First-principles data

r2SCAN gives an O atom (bonded to 1 In, 1 Ga and 2 Zn; to 1 In, 1 Ga and 1 Zn without the defect; 3.89 Å from the defect) at interstitial H (charge +1; as a hydroxyl; nearest metals Zn at 2.3 Å, In at 2.5 Å, In at 2.6 Å, Ga at 2.8 Å and Zn at 3.0 Å) in amorphous InGaZnO₄ (remark: such values missed their lab check; a learned potential made the glass) a C_Q (e²qQ/h) of ¹⁷O of -2.71 MHz and a quadrupolar asymmetry of 0.27.